Simulation summary

When CdSn5TeS5 (Cm) is calculated with r²SCAN, the hole mass (harmonic mean over directions) is 0.345 m_e. We ran r²SCAN on Mg2ZnNiO4 (magnesium zinc nickel oxide) (Cmmm) (remark: not the ground state; doubtful) and found that its hole mass (harmonic mean over directions) is 0.853 m_e. When Ca2CrNbO6 (calcium chromium niobium oxide) (P21/c) is calculated with r²SCAN+rVV10 (remark: not the ground state; doubtful), the hole mass (harmonic mean over directions) is 3.886 m_e. When BaY2O4 (orthorhombic, Pnma) is measured, the Young's modulus is 108 GPa. When BaY2O4 (barium yttrium oxide) (Fd-3m) is calculated with r²SCAN, the hole mass (harmonic mean over directions) is 1.434 m_e, the shear modulus (Hill average) is 33.86 GPa, the Young's modulus (Hill average) is 92.28 GPa, the elastic constant C11 is 138.3 GPa, the elastic constant C12 is 98.73 GPa and the elastic constant C44 is 48.49 GPa. When Sn4Ge4Se3STe4 (Cm) is calculated with r²SCAN+rVV10, the hole mass (harmonic mean over directions) is 0.249 m_e and the energy of mixing from SnGeSTe and SnGeSeTe in the Pm structure is 2.572 meV/atom. When Zr3Ti2S10 (C2/m) is calculated with r²SCAN+D3(BJ), the hole mass (harmonic mean over directions) is 0.739 m_e, the shear modulus (Hill average) is 26.76 GPa, the Young's modulus (Hill average) is 65.46 GPa and the Poisson's ratio (Hill average) is 0.223. When HfS2Cl2 (C2/m) is calculated with r²SCAN, the hole mass (harmonic mean over directions) is 2.063 m_e and the median energy of the optical transitions is 7.152 eV. We ran r²SCAN on SrCaPd2O6 (strontium calcium palladium oxide) (Amm2) and found that its hole mass (harmonic mean over directions) is 2.223 m_e, its shear modulus (Hill average) is 77.92 GPa, its Young's modulus (Hill average) is 200.3 GPa, its energy of mixing from CaPdO3 and SrPdO3 in the Cmcm structure is 6.828 meV/atom, its Poisson's ratio (Hill average) is 0.285 and its longitudinal speed of sound in a polycrystal is 6.500 km/s. We ran vdW-DF3-opt2 on CsRbK2Na4Se4 (I4mm) and found that its hole mass (harmonic mean over directions) is 1.208 m_e and its energy of mixing from RbKNa2Se2 and CsKNa2Se2 in the P4mm structure is 0.983 meV/atom. When LiAuBr2 (lithium gold bromide) (R-3m) is calculated with r²SCAN, the hole mass (harmonic mean over directions) is 1.313 m_e. We ran HLE16 on HgCd4SeTe4 (Cm) and found that its hole mass (harmonic mean over directions) is 0.301 m_e. When ReAgKBr5Cl (P1) is calculated with GGA-PBEsol (remark: doubtful), the hole mass (harmonic mean over directions) is 2.637 m_e. When a two-dimensional structure of ordered GaSe0.25S0.75 (C2/m) (2-layer-thick film) is calculated with rVV10, the hole mass (harmonic mean over directions) is 2.622 m_e. When Mg4SeSTe2 (I-4) is calculated with GLLB-SC, the hole mass (harmonic mean over directions) is 0.853 m_e. We ran HISS on Ba5Bi2O2 (barium bismuth oxide) (C2/m) (remark: doubtful) and found that its hole mass (harmonic mean over directions) is 1.280 m_e. When La2PbI2 (lanthanum lead iodide) (R-3m) is calculated with rVV10 (remark: doubtful: the gap is so narrow that the bands may be inverted), the hole mass (harmonic mean over directions) is 0.587 m_e. We ran GFN1-xTB (tight binding) on W3Se4STe (Cm) (remark: doubtful: it relaxed to a cell whose proportions differ from the given one's by over 8%) and found that its hole mass (harmonic mean over directions) is 1.319 m_e and its energy of mixing from W3Se5Te and W3S5Te in the Cm structure is -8.469 meV/atom. We ran LDA on ZrSnS4 (zirconium tin sulfide) (P21/m) and found that its hole mass (harmonic mean over directions) is 0.475 m_e. We ran r²SCAN on CoAsTe (P213) and found that its hole mass (harmonic mean over directions) is 0.333 m_e. When a sheet of MoTe2 (P-6m2) (2 layers) is calculated with EV93, the hole mass (harmonic mean over directions) is 0.657 m_e. We ran rev-vdW-DF2 on a two-dimensional structure of ordered In0.5Ga0.5S (P63mc) (1-layer-thick film) and found that its hole mass (harmonic mean over directions) is 3.349 m_e. We ran r²SCAN on KFeAlH6 (potassium iron aluminum hydride) (C2) (remark: doubtful) and found that its hole mass (harmonic mean over directions) is 9.171 m_e. We ran AM05 on Ba4Bi2S (barium bismuth sulfide) (I4/mmm) and found that its hole mass (harmonic mean over directions) is 0.423 m_e and its highest zone-centre vibration of the computed cell is 276.2 cm⁻¹. We ran GGA-PBEsol on Cs2CuAuCl6 (cesium copper gold chloride) (I4/mmm) and found that its hole mass (harmonic mean over directions) is 0.299 m_e, its shear modulus (Hill average) is 9.27 GPa, its Young's modulus (Hill average) is 23.55 GPa, its elastic constant C11 is 34.16 GPa and its elastic constant C12 is 13.08 GPa.